Calculated properties

Calculations on Mg3BiN [P63/mmc, #194] with r²SCAN+rVV10 yield a net magnetic moment of 0.0 μB per atom. Calculations on MgAl2GeN4 [I-42m, #121] with r²SCAN yield a net magnetic moment of 0.0 μB per atom. With PBEsol, we obtain for K2Li2Cu3Ge2C6 [P-3m1, #164] a net magnetic moment of 0.0 μB per atom. With r²SCAN, we obtain for Mg2NiBeGe2 [P-4m2, #115] a net magnetic moment of 0.0 μB per atom. Calculations on SrTaO2N [Cc, #9] with r²SCANh yield a net magnetic moment of 0.0 μB per atom.